DFT results

According to LAK on r²SCAN geometries, a Zn atom (neighbours O at 1.84, 1.86 and 1.87 Å; nearest metal Ga at 3.04 Å; 2.29 Å from the defect) at an O vacancy (charge +2; the missing O was bonded to 1 In and 3 Zn; nearest metals In at 2.2 Å, Zn at 2.3 Å, Zn at 2.4 Å, Zn at 2.5 Å and Ga at 3.6 Å) in amorphous InGaZnO4 of low density (5.24 g/cm³) (remark: such values missed their lab check; a learned potential made the glass; includes a lasting rearrangement of the glass) has a nuclear quadrupole coupling constant C_Q of ⁶⁷Zn of 58.5 MHz and an asymmetry parameter of the nuclear quadrupole interaction of 0.11.